## gas-phase DEA channel Ga(CF₃) + e⁻ → Ga⁻ + CF₃
ωB97M-V//ωB97X-D3(BJ) results
remark: not checked against measurements; an atom's spin-orbit lowering may be too small
thermochemical threshold at 0 K: 2.66 eV

## gas-phase reaction SiMe3(OtBu) → SiMe3(OH) + Me2C=CH2
ωB97M(2)//PBE0-D3(BJ) results
remark: not checked against measurements
enthalpy change of the reaction at 298 K: 58.8 kJ mol⁻¹

## amorphous SiO₂ bearing 4.1 silicon-bound CH₃ groups per square nanometer, Cl atom (bonded to Ta; Cl-Ta 2.31 Å; one of 4 alike) of intact adsorbed TaCl5, coverage 0.69 × 10¹⁴ cm⁻²
PBEsol ΔSCF on r²SCAN+rVV10 geometries results
remark: its lab check passed, but had no case like this; one small patch, and a learned potential made the glass
binding energy Eb of the chlorine 2p3/2 level with respect to the vacuum level of the surface without adsorbates (calibrated to one measured line): 204.11 eV

## adsorbate-free (1̄11) face of monoclinic-phase HfO₂, band of the rock of CH3 bonded to N (the highest in wavenumber of 3 such; one mode per cell) at the reacting site after the step SiMe3(NMe2) → SiMe3* + NMe2*, slab model with a cell area of 1.3 nm²
rev-vdW-DF2 results
remark: not checked against measurements; the product may have lower forms
IIR per cell (E ⊥ surface): 5.5 km/mol

## reaction Mo(N(CH3)2)3(NH3)* → Mo(N(CH3)2)3* + NH3* on Mo/N-terminated β-Mo2N(001)
rev-vdW-DF2 results
remark: this method missed its lab check
energy barrier for the surface reaction from the adsorbed initial state: 0.73 eV

## reaction Ni(Cp)* → Ni* + (Cp)* on Ni(111)
harmonic transition-state theory on RPBE//rev-vdW-DF2 results
log10 of the forward rate constant in s⁻¹ at 200 °C: 0.3
log10 of the forward rate constant in s⁻¹ at 300 °C: 2.3
log10 of the forward rate constant in s⁻¹ at 400 °C: 3.7
log₁₀(k_−1/s⁻¹), reverse step, per site with θ = 1 for each reacting adsorbate, T = 300 °C: 9.3

## one W atom on free-standing graphene with a V1 defect (single C vacancy), at its adsorption site
r²SCAN+rVV10 results
Bader charge on the W atom: 1.29 e
m_Hirshfeld(W): 1.53 Bohr magnetons
total magnetisation: 2 Bohr magnetons
minimum W–C distance: 1.93 Å

## LiNbO3-type lithium metatantalate, point defect Ge_Ta
HSE06 results
remark: this charge state isn't settled
dNN(Ge–O) at q = +3: 1.72 Å
off-centre displacement of the Ge atom at charge +3: 0.69 Å
dNN(Ge–O) at q = -1: 1.87 Å
off-centre displacement of the Ge atom at charge -1: 0.02 Å
dNN(Ge–O) at q = -3: 2.09 Å
off-centre displacement of the Ge atom at charge -3: 0.08 Å

## gallium monoarsenide [F4̄3m], ordered alloy with Si substituting for 1 of 8 As atoms, cell formula Ga₈As₇Si, SG F4̄3m, charge 0, tensile axis [111], other σij = 0
r2SCAN results
lateral strain in the [11̄0] direction at 1% elongation: -0.2 %
lateral strain in the [11̄0] direction at 2.5% elongation: -0.6 %
lateral strain in the [11̄0] direction at 5% elongation: -1.0 %
lateral strain in the [11̄0] direction at 7.5% elongation: -1.4 %
lateral strain in the [11̄0] direction at 10% elongation: -1.6 %
lateral strain in the [11̄0] direction at 12.5% elongation: -1.9 %

## aqueous [Ga(C2H6O7P2)(H2O)4]⁺, octahedral, singlet, ligand bound by 2 phosphoryl O, protonated at alcohol O and phosphoryl O ×2; ligand, in any protonation state: 1-hydroxyethane-1,1-diphosphonate
ωB97M-V/SMD//B3LYP-D4 with no outer waters results
Wiberg bond order from Ga to the ligand's phosphoryl O: 0.47
WBI_min(Ga–OH2): 0.38
maximum gallium–water bond order (Wiberg): 0.39

## non-crystalline In–Ga–Zn oxide with [In]:[Ga]:[Zn] = 1:3:2, O atom (of those within 4 Å) whose 1s level changes most at an O vacancy holding one H (charge -1; with two electrons trapped on metals)
r²SCAN ΔSCF results
remark: not checked against measurements; a learned potential made the glass; without the cell's charged background, about 0.2 eV higher per unit of positive charge; some sites may ionize in a larger cell; some sites aren't minima in HSE06; some sites include a lasting rearrangement of the glass; most sites are probably less stable than at charge +1
O 1s core-level shift (CLS) averaged over 17 sites and referenced to the mean O binding energy in the defect-free film: -0.31 eV
O 1s core-level binding energy shift relative to the O average in the defect-free film (minimum over 17 sites): -1.13 eV
O 1s core-level binding energy shift relative to the O average in the defect-free film (maximum over 17 sites): 0.42 eV

## N–O bond breaking in NO* to yield N* and O* on Si-terminated IrSi(011) (crystal axes b < a < c)
rev-vdW-DF2 results
remark: this method missed its lab check
energy barrier for the surface reaction from the adsorbed initial state: 0.43 eV